m-ZrO2 (-111) slab in vacuum (P21/c, 5 cation layers), exchange of one O for 2 Cl on both faces, 1 per face per 44 Å² cell by r2SCAN+rVV10 (remark: not checked against measurements) → mean surface M–(μ_2-Cl) bond distance 2.67 Å, average Bader charge on surface Cl atoms bonded to 2 cations -0.69 e, mean surface M–(μ_3-O) bond distance 2.12 Å, average Bader charge on surface O atoms bonded to 3 cations -1.31 e, mean surface M–(μ_4-O) bond distance 2.19 Å, average Bader charge on surface O atoms bonded to 4 cations -1.34 e